the calcium zirconium hafnium oxide CaZrHf2O7 (C2) was studied in MACE-MPA-0 (machine-learned potential), where its lowest Γ-point phonon frequency excluding acoustic modes (imaginary reported as negative) equals 56.42 cm-1.